YbHf6O10N2 in P1; r2SCAN; formation energy -3.38 eV/atom